Computed values

RhCuF6 (space group C2/m), C2/m order with 100% unlike pairs
functional: r²SCAN+rVV10
a-axis length: 5.002 Å
lattice parameter b: 8.132 Å
cell parameter along the c axis: 5.001 Å
D_calc: 4.791 g cm⁻³
average nearest-neighbour interatomic distance: 1.915 Å

chalcopyrite AgGaS2 (space group I-42d)
functional: DFT-HSE06
a-axis length: 5.766 Å
D_calc: 4.619 g cm⁻³
average nearest-neighbour interatomic distance: 2.359 Å
measured: a = 5.755 Å, density = 4.72 g/cm³ (chalcopyrite, X-ray)

WMo2CrC4 (space group Amm2)
functional: DFT-r2SCAN
a-axis length: 2.880 Å
lattice parameter b: 5.558 Å
cell parameter along the c axis: 9.923 Å
D_calc: 9.950 g cm⁻³
average nearest-neighbour interatomic distance: 2.136 Å

CH4 (space group I-43m), at 1 GPa
functional: HSE06+D3
remark: doubtful: two programs disagree under rVV10
a-axis length: 4.309 Å
volume strain εV: -14.78 %

TaSn3SSe7 (space group P3m1)
functional: r²SCAN+D3(BJ)
a-axis length: 3.724 Å
cell parameter along the c axis: 24.77 Å
D_calc: 6.263 g cm⁻³
average nearest-neighbour interatomic distance: 2.657 Å

MoCr5AlGa (space group Pmm2), -2.4% biaxial strain in the (001) plane
functional: DFT-r2SCAN
a-axis length: 4.504 Å
lattice parameter b: 4.507 Å
cell parameter along the c axis: 4.732 Å
D_calc: 7.824 g cm⁻³
average nearest-neighbour interatomic distance: 2.335 Å
shortest Al nearest-neighbour distance: 2.508 Å

Li2SrCaMg2Si2N6 (space group C2)
functional: DFT-HSE06
a-axis length: 5.636 Å
lattice parameter b: 9.902 Å
cell parameter along the c axis: 6.042 Å
D_calc: 3.281 g cm⁻³
average nearest-neighbour interatomic distance: 1.942 Å
angle between the a and c axes of the conventional cell: 97.39 deg

Pd5AuGe3 (space group P63/mcm), at 2.5 GPa
functional: DFT-r2SCAN
a-axis length: 7.435 Å
cell parameter along the c axis: 5.704 Å
D_calc: 11.52 g cm⁻³
average nearest-neighbour interatomic distance: 2.540 Å
mean bond length between the Ge site and its 9 nearest neighbours: 2.704 Å

HfZrCu2Ga2 (space group P-6m2), P-6m2 order with 50% unlike pairs
functional: DFT-r2SCAN
a-axis length: 4.195 Å
cell parameter along the c axis: 12.78 Å
D_calc: 9.146 g cm⁻³
average nearest-neighbour interatomic distance: 2.571 Å

Bi2AlS4Cl (space group C2/m), at 1.5 GPa
functional: DFT-HSE06
a-axis length: 11.96 Å
lattice parameter b: 3.741 Å
cell parameter along the c axis: 9.085 Å
D_calc: 5.643 g cm⁻³
average nearest-neighbour interatomic distance: 2.548 Å
mean bond length between the Al site and its 6 nearest neighbours: 2.445 Å

Ir6CoNi (space group C2/m), spins parallel
functional: DFT-PBEsol
a-axis length: 8.416 Å
lattice parameter b: 3.745 Å
cell parameter along the c axis: 7.498 Å
D_calc: 19.95 g cm⁻³
average nearest-neighbour interatomic distance: 2.642 Å

CsInZnSe2 (space group Cmme)
functional: DFT-r2SCAN
a-axis length: 5.876 Å
lattice parameter b: 14.88 Å
cell parameter along the c axis: 7.775 Å
D_calc: 4.600 g cm⁻³
average nearest-neighbour interatomic distance: 2.814 Å

Ga2ScAl3N4P2 (space group Cm), +2% biaxial strain in the (001) plane
functional: DFT-HSE06
a-axis length: 18.04 Å
lattice parameter b: 3.529 Å
cell parameter along the c axis: 5.542 Å
D_calc: 3.607 g cm⁻³
average nearest-neighbour interatomic distance: 2.014 Å
shortest Sc nearest-neighbour distance: 2.082 Å

TaCoNi2 (space group Amm2), +3% biaxial strain in the (001) plane
functional: DFT-r2SCAN
a-axis length: 4.273 Å
lattice parameter b: 5.341 Å
cell parameter along the c axis: 8.614 Å
D_calc: 12.07 g cm⁻³
average nearest-neighbour interatomic distance: 2.468 Å
shortest Ni nearest-neighbour distance: 2.450 Å

Cr3FeCo4 (space group Fmm2)
functional: DFT-r2SCAN
a-axis length: 4.876 Å
lattice parameter b: 7.884 Å
cell parameter along the c axis: 8.591 Å
D_calc: 9.001 g cm⁻³
average nearest-neighbour interatomic distance: 2.409 Å

TaW5 (space group C2/m)
functional: DFT-r2SCAN
a-axis length: 10.09 Å
lattice parameter b: 3.186 Å
cell parameter along the c axis: 6.374 Å
D_calc: 18.81 g cm⁻³
average nearest-neighbour interatomic distance: 2.743 Å
angle between the a and c axes of the conventional cell: 108.5 deg